AgAl [Pmmn], neutral vacancy on the Al sublattice, 32-atom cell | WC | electronic density of states near the Fermi level (within about 0.4 eV): 0.272 states/eV per atom